Simulation summary

Calculations on gaseous CoCp(CO)(thf) (name: carbonyl(cyclopentadienyl)(tetrahydrofuran)cobalt) with r2SCAN-D4//ωB97X-D3(BJ) (remark: the singlet is spin-contaminated, so the true gap may differ much; a ground state's spin is unsure) yield a triplet-to-singlet electronic energy change of 0.10 eV.

Calculations on gaseous VCl3(NiPr2)⁻ (triplet, anion of: trichloro(diisopropylamido)vanadium) with r2SCAN-D4//ωB97X-D3(BJ) (remark: the singlet is spin-contaminated, so the true gap is probably about twice this) yield a triplet-to-singlet electronic energy change of 0.60 eV.